r2SCAN+SOC gives W on the Nb site in rock-salt NbC in Fm-3m (site fraction 1/16) a mean density of states in a window of roughly ±0.4 eV centred on EF of 0.357 states/eV per atom.
GGA-PBEsol predicts that Ir on the Rh site in Zr2NbRh in P4/mmm (site fraction 1/8) has a mean density of states in a window of roughly ±0.4 eV centred on EF of 0.972 states/eV per atom.
HSE06 gives NbFePd14 in P4/mmm a mean density of states in a window of roughly ±0.4 eV centred on EF of 0.558 states/eV per atom, a spin polarization near the Fermi level of -28.09 % and a maximum spin magnetic moment on a single atom of 3.868 μB.
LDA gives Ga on the Al site (13-fold site) in φ-Mn3Al10 (site fraction 1/20) a mean density of states in a window of roughly ±0.4 eV centred on EF of 0.600 states/eV per atom, a spin polarization near the Fermi level of 8.60 %, a net spin magnetization integrated over the cell of 3.519 μB and a maximum spin magnetic moment on a single atom of 0.775 μB.
r²SCAN gives FeCr2Te4 in C2/m a mean density of states in a window of roughly ±0.4 eV centred on EF of 0.368 states/eV per atom, a spin polarization near the Fermi level of -4.72 % and a maximum spin magnetic moment on a single atom of 3.414 μB.
optB88-vdW predicts that Pt3Si in Pnma has a mean density of states in a window of roughly ±0.4 eV centred on EF of 0.323 states/eV per atom.
GGA-PBEsol predicts that Au2Ag7InSn2 in Amm2 has a mean density of states in a window of roughly ±0.4 eV centred on EF of 0.305 states/eV per atom.
r²SCAN gives Ti4Fe4Co3IrIn4 in P-43m a mean density of states in a window of roughly ±0.4 eV centred on EF of 0.399 states/eV per atom and a ΔH_mix relative to TiFeIrIn (F-43m) and TiFeCoIn (F-43m) of 4.774 meV/atom.
r²SCAN gives Cd on the Zr site in β-ZrSi in Cmcm (12.5% Cd doping) a mean density of states in a window of roughly ±0.4 eV centred on EF of 0.376 states/eV per atom.
SOGGA gives a neutral Se monovacancy in Sc2SeS in P6_3/mmc (simulation box of 32 atoms) (remark: doubtful: the average over energy may be far from the value at the Fermi level itself, and can even change the other way) a mean density of states in a window of roughly ±0.4 eV centred on EF of 0.445 states/eV per atom.
r²SCAN predicts that MgNi5P2 in Immm has a mean density of states in a window of roughly ±0.4 eV centred on EF of 0.540 states/eV per atom.
SCAN gives Ge on the Pd site (site 1 of 2) in α-NbPd3 (16.7% Ge doping) a mean density of states in a window of roughly ±0.4 eV centred on EF of 0.585 states/eV per atom.
r2SCAN+rVV10 gives In on the Ti site (6-fold site) in Ti2Ni in Fd-3m (site fraction 1/16) a mean density of states in a window of roughly ±0.4 eV centred on EF of 1.155 states/eV per atom.
SCAN+rVV10 gives TaRh2Ni in I4/mmm a mean density of states in a window of roughly ±0.4 eV centred on EF of 0.993 states/eV per atom.
HSE06 predicts that As substituting for O (3-fold site) in SrCuO2 in Cmcm (1 in 16) has a mean density of states in a window of roughly ±0.4 eV centred on EF of 0.164 states/eV per atom.
HSE06 gives a neutral Rh-on-Co antisite in Ti4RhCo in P4/mmm (24-atom cell) a mean density of states in a window of roughly ±0.4 eV centred on EF of 0.464 states/eV per atom and a spin polarization near the Fermi level of 7.40 %.
HSE06 predicts that Ta2AlC MAX phase in P63/mmc has a mean density of states in a window of roughly ±0.4 eV centred on EF of 0.267 states/eV per atom.
GGA-PBEsol gives an ultrathin sheet of NbPtSeSTe2 a mean density of states in a window of roughly ±0.4 eV centred on EF of 0.500 states/eV per atom and an E_mix (reference: NbPtSe2Te2 and NbPtS2Te2 sheets of the same type) of 4.003 meV/atom.
GGA-PBEsol gives a neutral Pb monovacancy (6-fold site) in Pb2AsI in R3m (simulation box of 28 atoms) a mean density of states in a window of roughly ±0.4 eV centred on EF of 0.308 states/eV per atom.
GGA-PBEsol gives Ga on the Zn site (6-fold site) in SrZn5 in P6/mmm (site fraction 1/30) a mean density of states in a window of roughly ±0.4 eV centred on EF of 0.364 states/eV per atom.
SCAN+rVV10 gives a neutral B monovacancy in V5GaB2 in I4/mcm (simulation box of 32 atoms) a mean density of states in a window of roughly ±0.4 eV centred on EF of 0.670 states/eV per atom.
GGA-PBEsol predicts that a neutral C interstitial in Nb3Zn in Pm-3n (32-atom cell) has a mean density of states in a window of roughly ±0.4 eV centred on EF of 1.039 states/eV per atom.
HSE06 predicts that a neutral Si monovacancy (site 3 of 4) in Ge2Si5C in Amm2 (simulation box of 32 atoms) has a mean density of states in a window of roughly ±0.4 eV centred on EF of 0.121 states/eV per atom.
optB88-vdW predicts that Sc4AgZn2Al in R-3m has a mean density of states in a window of roughly ±0.4 eV centred on EF of 0.855 states/eV per atom.